First-principles data

Q: What does r2SCAN+D3(BJ) give for LiAg5In2Al4Se12 [I-4]?
A: The energy of mixing from Ag3InAl2Se6 and Li3InAl2Se6 in the I-4 structure is -0.384 meV/atom.